DFT results

Ir2ZrAl in P4/mmm
functional: r2SCAN
reflectance (450 nm): 48 %
reflectance (550 nm): 45 %
reflectance (633 nm): 43 %
reflectance (650 nm): 43 %